Simulation summary

When a single P adatom on bare tetragonal W2N(001), of the β-Mo2N type is calculated with rev-vdW-DF2 (remark: the surface is metastable, as it has a lower form), the distance to the nearest W atom (at its lowest site) is 2.51 Å, the height above the clean surface's outermost atom (at its lowest site) is 1.26 Å, the Bader charge (at its lowest site) is -0.76 e and the magnitude of its Hirshfeld spin moment (at its lowest site) is 0.00 μB.
We ran r2SCAN+rVV10 on a single Mg adatom on W(110) and found that its distance to the nearest W atom (at its lowest site) is 2.77 Å, its height above the clean surface's outermost atom (at its lowest site) is 2.23 Å, its Bader charge (at its lowest site) is 1.17 e and its magnitude of its Hirshfeld spin moment (at its lowest site) is 0.00 μB.